Simulation summary

hybrid DFT (HSE06) run on zinc-blende carborundum, B(C)-V(C) complex, 3C polytype, charge 0, spin 1/2, about Cs symmetry, nucleus: C with 4 Si at 1.87 to 1.88 Å, 1.87 Å from the atom with the most spin, mean of 2 alike finished: carbon-13 contact hyperfine coupling = 18.8 MHz, dipolar part of the ¹³C hyperfine interaction, (A∥ − A_iso)/2 = 3.46 MHz, atomic spin population (Voronoi partitioning) = 0.035 electrons, local s-channel spin population (PAW-sphere projection) = 0.003 electrons, p-orbital spin population in the atom's PAW sphere = 0.017 electrons